First-principles data

intermetallic La2CoIr3 (space group R-3m) by r2SCAN meta-GGA (remark: doubtful: the cells may be in different spin or electronic states, so their differences needn't come from the stated change) -> excess enthalpy over a mechanical mixture of Fd-3m LaIr2 and Fd-3m LaCo2 -7.892 meV/atom